| Compound | Functional | Remark | Result |
|---|---|---|---|
| Nd2O2Se(01-11)/AlInN2(100) [wurtzite (11-20)] interface | r2SCAN+rVV10 | - | work of separation 1.64 J/m²; shortest distance across 1.81 Å; interface dipole -1.16 eV |
| Ag3Sn(001)/TiC(100) interface | r2SCAN+rVV10 | - | work of separation 1.67 J/m²; shortest distance across 2.26 Å; contact potential -0.180 eV |
| R-3m KBiS2(10-11) on P-3m1 BaMg2P2(0001), fit 2 | r2SCAN+rVV10 | - | work of separation 0.574 J/m²; shortest distance across 2.50 Å; interface dipole -0.0836 eV |
| CoPt(100)/CeO2(110) interface | r2SCAN+rVV10 | this method failed a lab check: work of separation | work of separation 2.42 J/m² |
| P63/mmc WSe2(0001) on I41/a BaAu2O4(110) | r2SCAN+rVV10 | - | work of separation 0.483 J/m²; shortest distance across 2.60 Å; interface dipole -1.25 eV |
| Pnma PtSi(101) on P-4m2 HgCdTe2(100) [zincblende (110)] | r2SCAN+rVV10 | this method failed a lab check: work of separation | work of separation 1.17 J/m² |
| Ti(0001)/CuGaS2(110) interface, lattice match 2 | r2SCAN+rVV10 | this method failed a lab check: work of separation | work of separation 2.97 J/m² |
| Bi2Ir2O7(111)/Cu2SnTe3(101) interface | r2SCAN+rVV10 | - | work of separation 1.33 J/m²; shortest distance across 1.97 Å; contact potential -0.534 eV |